PBEsol (partly with r2SCAN force constants) + T-matrix and Boltzmann transport predicts that Ce_Ga in rhombohedral ZnInGaO4 (R3m) (orientationally averaged, ordered configuration, 1×10²⁰ cm⁻³ defects in the +1 charge state, without scattering by free carriers) (remark: the same calculation in r2SCAN missed its lab check on dopants that give free carriers; the defect's scattering is probably a little low; the real, disordered material conducts heat much less well) has a κL (300 K, boundary MFP 20 nm) of 4.63 W/mK, a κL (300 K, boundary MFP 100 nm) of 7.61 W/mK and a κL (300 K, boundary MFP 1000 nm) of 12.6 W/mK.
DD-RSH-CAM gives Sb_Ge in triclinic ordered GeSe0.25S0.75 (P-1) (ordered-alloy cell, site 2i, S coordination number 3, mean interatomic distance to these S atoms 2.44 Å) (remark: this method missed its lab check) a (+/-) level relative to the valence band maximum of 1.19 eV and a (+/-) level's depth below the conduction band minimum of 0.38 eV.
HISS predicts that N_O in bixbyite In2O3 (spin state with total moment 2 μB for defect charge +3 and 1 μB for defect charge +2) (remark: the host also self-traps holes; such barriers missed their lab check, and real ones can be far lower) has an Eb,p (classical, CC diagram, q = +2 before capture) of 0.02 eV and a Marcus hole-capture barrier, q = +2 of 0.02 eV.
r2SCAN meta-GGA gives an O atom (bonded to 3 In and 1 Ga; 2.91 Å from the defect) at an O vacancy (charge 0; the missing O was bonded to 1 In and 2 Ga; nearest metals In at 1.6 Å, Ga at 1.8 Å, Ga at 2.1 Å, In at 2.9 Å and In at 3.6 Å) in amorphous In-Ga-Zn-O (In:Ga:Zn = 2:3:1) (remark: such values missed their lab check; a learned potential made the glass) a ¹⁷O QCC (C_Q) of 1.82 MHz and an EFG tensor asymmetry of 0.85.
r2SCAN ΔSCF predicts that a Zn atom (with a share of the trapped electrons; neighbours O at 1.99, 2.06 and 2.17 Å; nearest metal Zn at 2.43 Å; 1.6 Å from the defect) at an O vacancy with one H 2.4 Å away (charge -1; as H on metal; the missing O was bonded to 1 In and 2 Zn; the metals nearest to the vacant site are Zn at 1.5 Å, Zn at 1.6 Å, In at 2.4 Å, Zn at 2.8 Å and Zn at 2.9 Å) in amorphous In-Ga-Zn oxide (In:Ga:Zn = 5:1:6) (remark: not checked against measurements; a learned potential made the glass; it may ionize in a larger cell; metals trap two of the electrons, and in HSE06 such forms are almost never as stable as charge +1; without the cell's charged background, about 0.2 eV higher per unit of positive charge) has an EB(Zn 2p) − ⟨EB(Zn 2p, defect-free film)⟩ of -0.16 eV.
DFT (PBEsol) gives diffusion of Pt along the Rh(111)–α-quartz SiO2(0001) coincidence boundary, SiO2 being O-terminated (13:4 lattice match, 13.9° rotation, strains of -1.5% and -1.5% in SiO2) (remark: the same calculation in r2SCAN missed its lab check; an idealized interface) a relative stability of substitutional Pt (energy above the lowest-energy Pt state there) of 0.00 eV, an energy of the Pt–vacancy complex on Rh sites above the most stable Pt configuration there of 0.44 eV and an interstitial or interstitialcy Pt defect energy, with the most stable Pt state there as zero of 1.08 eV.
r2SCAN+rVV10 predicts that a 4-atom Ag cluster on β-Si3N4(10-10) with 4.5 NH2 and 4.5 NH per nm² (lowest heaped or upright form) has a minimum Ag-Ag interatomic distance in the cluster of 2.55 Å, a distance to the nearest surface N atom of 2.31 Å, a net Bader charge of the cluster of -0.14 e, a net Hirshfeld spin moment of the cluster of 0.0 μB and an energy to detach the cluster from the support with its shape held frozen (positive if bound) of 3.07 eV.
RPBE//rev-vdW-DF2 predicts that the reaction Al(CH3CH(CH2)CH3)2(dmap)* → Al(CH3CH(CH2)CH3)2* + dmap* on Al/Cu-terminated η2-CuAl(001) (axes b < c < a) (dmap: 1-dimethylamino-2-propoxide) (remark: the barrier may be far too high, as the path may not begin at the reactant's lowest pose) has a barrier height from the adsorbed reactant to the transition state of 1.30 eV and a saddle-point energy with respect to the gaseous reactant of 1.20 eV.
HSE06 ΔSCF on r2SCAN+rVV10 geometries predicts that an O atom (bonded to H and C, and to Zn of the surface; donating an H bond to O) of intact adsorbed iPrOH on hydroxylated (0001) surface of wurtzite ZnO with 5.6 bridging OH groups per nm² (θ = 0.92 nm⁻²) (remark: the slab has an unscreened polarization field; the slab's own field lowers the top's lines by roughly 0.2 eV against the substrate's; at best metastable, as a reacted form is lower; a bond of the surface opens) has an O 1s binding energy (referenced to the vacuum level of the adsorbate-free surface, calibrated to one measured line) of 535.28 eV and a binding energy offset of the oxygen 1s photoemission peak from the substrate's own peak of 2.17 eV.
DFT (PBEsol) predicts that monoclinic (P21/c) ZrO2 with Nd on 6.25% of the cation sites and compensating vacancies on 1.56% of the O sites (clamped to the polar phase's (001) plane at -2% biaxial strain, in its own lowest orientation, one quasi-random Zr30Nd2O63 cell) (remark: not checked against measurements) has a relative energy with respect to the ferroelectric Pca2_1 film of -19.0 meV per formula unit.
r2SCAN meta-GGA predicts that an O atom (bonded to 3 In; to 4 In without the defect; 3.84 Å from the defect) at an O vacancy (charge +2; the missing O was bonded to 2 In and 1 Ga; nearest metals Ga at 1.3 Å, In at 2.4 Å, In at 2.5 Å, Zn at 2.9 Å and In at 3.3 Å) in amorphous In-Ga-Zn oxide (In:Ga:Zn = 10:1:1) (remark: not checked against measurements; a learned potential made the glass; includes a lasting rearrangement of the glass; without the cell's charged background, about 0.2 eV higher per unit of positive charge; with the core hole its sign may differ) has a ΔEB(O 1s, initial state) with respect to the pristine-film O average of 0.12 eV and an initial-state O 1s core-level binding energy shift relative to the same atom in the defect-free structure of -0.10 eV.
r2SCAN meta-GGA predicts that a nearest-neighbor La_Hf–C_O pair in monoclinic HfO2 (P2_1/c) (on O bonded to 4 Hf at 2.20 Å on average, magnetization 0 μB per cell at charge -1 and 1 μB per cell at charge -2, not the lowest-energy form at charge -1) (remark: a lower electronic state was found; this method missed its lab check) has a (-/2-) level relative to the valence band maximum of 1.89 eV and a (-/2-) level's depth below the conduction band minimum of 2.70 eV.
RPBE//r2SCAN+rVV10 predicts that the ligand transfer O* + COF2 → O-COF* + F*, which hands F to a top Ti atom (originally bonded to 5 O) on bare rutile TiO2(110) (1.15 nm² cell) (remark: not checked against measurements; sensitive to the slab's thickness) has a pre-reaction adsorption energy, negative for a bound state of 0.00 eV and a reaction energy from the separated reactants to the product of -1.28 eV.
r2SCAN meta-GGA gives Ta2N (P-3m1) (remark: not checked against measurements) a bulk Sharvin conductance per unit area in the [1-210] direction at 300 K of 0.703 ×10¹⁵ S/m².
r2SCAN+rVV10 gives the reaction C2H5* → C2H5(g) (desorption of a radical) at a surface Ga atom on otherwise clean GaAs(001) c(4×4)α (a neighbouring As bears nothing, the dimer is the middle one of its block, 1.28 nm² cell) a d_Ga-C of the breaking bond, before rupture of 1.98 Å.
DFT (PBEsol) predicts that diffusive transport of lithium in the bulk of rhodium (remark: the same calculation in r2SCAN missed its lab check) has an Arrhenius activation energy for diffusion, including any point-defect formation term of 3.79 eV.
ωB97M-V/C-PCM//B3LYP-D4 predicts that the aqueous Ga(OH)2(H2O)-PH2 + H3PO4 reaction (Ga–P cleavage, GaP cluster model) (no further explicit waters, etchant at 1 mol/L, a path on which the metal first binds the new group) (remark: this method missed its lab check; includes the metal's uptake of water; the metal may hold too few waters) has a free energy of the pre-reaction complex with respect to the isolated reactants at 25 °C of -29.4 kJ/mol, a G(TS1) − G(separated reactants) for Ga–O bond formation with H transfer at 25 °C of -30.6 kJ/mol, a free energy of intermediate 1 (bond not yet cleaved, new ligand other than water bound to the metal) at 25 °C with respect to the separated reactants of -44.1 kJ/mol, a G(TS2, 3 H transfers) − G(separated reactants) at 25 °C of 11.9 kJ/mol, a Gibbs free energy change at 25 °C from the separated reactants to the second intermediate, with the bond intact and a new non-water ligand on the metal center of -29.0 kJ/mol and a ΔGPC relative to isolated reactants (T = 25 °C) of -28.0 kJ/mol.
transition-state theory on RPBE//r2SCAN+rVV10 gives the etch step (*Ge)2(*GeBr)GeBr + HCl(g) → (*Ge)2GeBrCl + *GeHBr (HCl breaking the Ge-Ge dimer bond) on Br-terminated Ge(100)-(2×1) (one Br per dimer atom) (simulation cell of 1.28 nm²) (remark: r2SCAN+rVV10 missed its lab check on barriers) a log10 of the reaction rate per free site in s⁻¹ from the gas phase at 1 Torr and 25 °C of -37.7, a log10 of the reaction rate per free site in s⁻¹ from the gas phase at 1 Torr and 250 °C of -20.2 and a log10 of the reaction rate per free site in s⁻¹ from the gas phase at 1 Torr and 600 °C of -10.8.
optB88-vdW//rev-vdW-DF2 predicts that adsorbed CC(O)CHC(CF2)O on θ-CuAl2(101) with mixed Al/Cu termination (remark: the same calculation in rev-vdW-DF2 missed its lab check) has an E_f (vs. CH4(g), H2O(g), HF(g), H2(g)) of 7.04 eV.
r2SCAN+rVV10//rev-vdW-DF2 predicts that the reaction Ru(acac)2(CO)2* → Ru(acac)(CO)2* + acac* on Ru(10-15) precovered with 10.6 B per nm² (1.69 nm² cell, acac: acetylacetonate) (remark: the same calculation in rev-vdW-DF2 missed its lab check on clean surfaces' barriers; the barrier may be too high, as the path starts above the reactants' lowest state; the surface itself rearranges; the search may have missed a lower arrangement of the layer; DFT didn't follow the whole path) has a saddle-point energy with respect to the gaseous reactant of -2.76 eV.
DFT (PBEsol) predicts that wurtzite ZnO co-doped with Na (4.17% of cation sites) and B (4.17% of cation sites) (0 GPa, one Zn44Na2B2O48 quasirandom supercell, spatially uniform +P to −P switching through P6_3/mmc) (remark: not checked against measurements) has an energy barrier to polarisation reversal, ΔEb of 137.8 meV per formula unit, a relative energy of the reversed state (initial state = 0, dopants not redistributed) of 0.3 meV per formula unit and a spontaneous polarization Ps (half the switched charge along c) of 87.5 μC cm⁻².
r2SCAN+rVV10 predicts that substitutional Y on the Mo site next to Te vacancy in freestanding 2H-MoTe2 monolayer (remark: not checked against measurements) has a formation energy when neutral (from hcp Y, bcc Mo and solid Te) of 1.01 eV.
HSE06 hybrid DFT predicts that defect complex of an oxygen vacancy and an added sulfur atom near the a-SiO2/a-InGaZnO4 heterointerface (model 2) (1.3 Å from interface 2 on the amorphous InGaZnO4 side) (remark: one site in one model; a lower structure may be missing; the passivant doesn't stay bonded at the defect; an unsure charge correction; its depth differs with its charge; not checked against measurements) has an E_bind of S (isolated-atom reference, positive = stable against loss of the atom), EF at the amorphous InGaZnO4 VBM of 9.97 eV and an energy gain on capture of a free S atom (positive if bound), Fermi level at the centre of the a-InGaZnO4 gap of 4.73 eV.
rev-vdW-DF2//r2SCAN+rVV10 predicts that the etch step (*C)2(*CF)CF + H(g) → (*C)(*CF)CHF + *C• (H• breaking the C-C back bond) on fluorine-terminated diamond(100) (2×1), a single F on every dimer atom (surface area of 1.01 nm² per cell) (remark: not checked against measurements) has a pre-reaction adsorption energy, negative for a bound state of -0.04 eV and a reaction energy from the separated reactants to the product of 1.30 eV.